DFT results

With transition-state theory on r2SCAN+rVV10, we obtain for the reaction [C2H5S]* + MoO2Cl2 → Cl* + [C2H5S]MoO2Cl at a full inhibitor layer of ethanethiol (bound by EtSH → C2H5S* + ½ H2; 5.0 per nm²) on bare TiN(100) (1.78 nm² cell, gas at 10 Pa) (remark: not checked against measurements; an upper limit; with estimated vibrations) a decadic logarithm of the reaction probability per incident molecule at 400 °C of 0.0.